MgSc2InN (P4/mmm), O substituting for N, 1 in 8
functional: GGA-PBEsol
density of states within about 0.4 eV of the Fermi level: 0.257 states/eV per atom

In8N5As3 (P3m1)
functional: HSE12
density of states within about 0.4 eV of the Fermi level: 0.054 states/eV per atom

Ca3Ga3Si (P-1), neutral Ca vacancy (V_Ca) (8-fold site), simulation box of 28 atoms
functional: r²SCAN+SOC
density of states within about 0.4 eV of the Fermi level: 0.452 states/eV per atom

Ta5W2VC8 (Cm), neutral C vacancy (next to 6 Ta), 48-atom cell
functional: mBEEF
density of states within about 0.4 eV of the Fermi level: 0.361 states/eV per atom

MgIn8Bi6 (R-3)
functional: r²SCAN
density of states within about 0.4 eV of the Fermi level: 0.381 states/eV per atom

CdAuSn (F-43m)
functional: HSE
density of states within about 0.4 eV of the Fermi level: 0.268 states/eV per atom

cubic rhenium trioxide, substitutional N on the O site (N_O), x_N = 8.33%
functional: r²SCAN
density of states within about 0.4 eV of the Fermi level: 0.192 states/eV per atom

TmPtP (P-6m2)
functional: HSE
density of states within about 0.4 eV of the Fermi level: 1.038 states/eV per atom
spin polarisation near the Fermi level: -68.35 %
largest spin moment on one atom: 1.392 μB

Ca2Cu3ZnGe4 (P-4m2), neutral Ge vacancy (site 3 of 3), 30-atom cell
functional: GGA-PBEsol
density of states within about 0.4 eV of the Fermi level: 0.388 states/eV per atom

4Hb-TaSe2 (P63/mmc), Ga substituting for Ta (site 2 of 2), 1 in 12
functional: HSE
density of states within about 0.4 eV of the Fermi level: 0.441 states/eV per atom

Ti2NbB4 (Immm), Ta substituting for Nb, 1 in 5
functional: GGA-PBEsol
density of states within about 0.4 eV of the Fermi level: 0.318 states/eV per atom

Ba3Pd3GaSi2Ge6 (Fmm2)
functional: BEEF-vdW
density of states within about 0.4 eV of the Fermi level: 0.378 states/eV per atom

LaFeAl11 (P-1), neutral Al vacancy (V_Al) (next to 10 Al), simulation box of 26 atoms
functional: SCAN
density of states within about 0.4 eV of the Fermi level: 0.422 states/eV per atom

TiAu2 (I4/mmm)
functional: r²SCAN
density of states within about 0.4 eV of the Fermi level: 0.509 states/eV per atom
spin polarisation near the Fermi level: 42.89 %
largest spin moment on one atom: 0.473 μB

Lu5Si3 (P63/mcm)
functional: r²SCAN+D3(BJ)+SOC
density of states within about 0.4 eV of the Fermi level: 0.467 states/eV per atom

ordered Hf0.25Zr0.75SeTe (Cm)
functional: r²SCAN+SOC
density of states within about 0.4 eV of the Fermi level: 0.192 states/eV per atom

BaPdSi (P213), substitutional Ga on the Si site (Ga_Si), on 1 of 8 sublattice sites
functional: GGA-PBEsol
density of states within about 0.4 eV of the Fermi level: 0.422 states/eV per atom

hexagonal tantalum diboride, substitutional Nb on the Ta site (Nb_Ta), on 1 of 8 sublattice sites
functional: WC
density of states within about 0.4 eV of the Fermi level: 0.316 states/eV per atom

Ti2AlN (P63/mmc), substitutional Si on the Al site (Si_Al), x_Si = 12.5%
functional: r²SCAN
density of states within about 0.4 eV of the Fermi level: 0.418 states/eV per atom

Ca4AgAu3Pb8 (I-42m)
functional: LDA
density of states within about 0.4 eV of the Fermi level: 0.471 states/eV per atom

Sc4CSb2 (I4/mmm), neutral Sc vacancy (V_Sc) (14-fold site), simulation box of 35 atoms
functional: GGA-PBEsol
density of states within about 0.4 eV of the Fermi level: 0.656 states/eV per atom

Ta2CN (P-6m2), neutral C-on-N antisite (C_N), simulation box of 32 atoms
functional: r²SCAN
density of states within about 0.4 eV of the Fermi level: 0.523 states/eV per atom

ZrNbMo2Cr4C4 (I4mm)
functional: GGA-PBEsol
density of states within about 0.4 eV of the Fermi level: 0.625 states/eV per atom
shear modulus (Hill average): 156.0 GPa
Young's modulus (Hill average): 393.9 GPa
highest zone-centre vibration of the computed cell: 720.9 cm⁻¹
energy of mixing from NbMoCr2C2 and ZrMoCr2C2 in the P4mm structure: -0.997 meV/atom
Poisson's ratio (Hill average): 0.263

Pt2CuAl (Pmmm)
functional: GGA-PBEsol
density of states within about 0.4 eV of the Fermi level: 0.248 states/eV per atom
shear modulus (Hill average): 82.14 GPa
Young's modulus (Hill average): 219.2 GPa
Poisson's ratio (Hill average): 0.334
longitudinal speed of sound in a polycrystal: 4.744 km/s
transverse speed of sound in a polycrystal: 2.367 km/s

W2MoCrC3N (P1)
functional: HSE
density of states within about 0.4 eV of the Fermi level: 0.204 states/eV per atom

Hf3TaSe8 (P-3m1), neutral interstitial Hf (Hf_i), simulation box of 36 atoms
functional: rVV10
density of states within about 0.4 eV of the Fermi level: 0.297 states/eV per atom

Ag2CuAlSn (Fmm2)
functional: r²SCAN+D3(BJ)
density of states within about 0.4 eV of the Fermi level: 0.342 states/eV per atom

ordered Pt5In0.5Ga2.5 (P2/m)
functional: r²SCAN
density of states within about 0.4 eV of the Fermi level: 0.274 states/eV per atom
shear modulus (Hill average): 49.93 GPa
Young's modulus (Hill average): 137.6 GPa
energy of mixing from Pt5Ga3 and Pt5In3 in the Pbam structure: 18.54 meV/atom
Poisson's ratio (Hill average): 0.378
longitudinal speed of sound in a polycrystal: 3.943 km/s

Pt9Zn2Sn (P4/mmm), substitutional Cu on the Pt site (Cu_Pt) (site 1 of 4), on 1 of 18 sublattice sites
functional: HSE
density of states within about 0.4 eV of the Fermi level: 0.491 states/eV per atom

1T-vanadium diselenide, substitutional Sc on the vanadium site (Sc_V), on 1 of 9 sublattice sites
functional: HSE06+D3(BJ)
density of states within about 0.4 eV of the Fermi level: 0.269 states/eV per atom
spin polarisation near the Fermi level: 43.43 %
net spin moment of the cell: 8.37 μB
largest spin moment on one atom: 1.588 μB

La3Pd2Ge2 (Immm)
functional: r²SCAN
density of states within about 0.4 eV of the Fermi level: 0.716 states/eV per atom

Sc7Ge2Te2 (Imm2)
functional: HSE
density of states within about 0.4 eV of the Fermi level: 0.624 states/eV per atom